DFT results

## Mg2PSe (Cm)
r2SCAN meta-GGA results
distance to the next valence band: 0.43 eV

## AgGaSe2O8 (C2/m)
r2SCAN meta-GGA results
distance to the next valence band: 0.17 eV

## SnCdP14 (Pnma)
r2SCAN meta-GGA results
distance to the next valence band: 0.00 eV

## GeAs4Se8 (F-43m)
r2SCAN+rVV10 results
distance to the next valence band: 0.00 eV

## ThAl2Ba3O8 (P-3m1)
r2SCAN meta-GGA results
distance to the next valence band: 0.00 eV

## CuNaTe (P4/nmm)
r2SCAN meta-GGA results
distance to the next valence band: 0.00 eV

## C14H8Cl2N2O4 (P-1)
r2SCAN+rVV10 results
distance to the next valence band: 0.03 eV

## GeIrTe (P21)
r2SCAN meta-GGA results
distance to the next valence band: 0.00 eV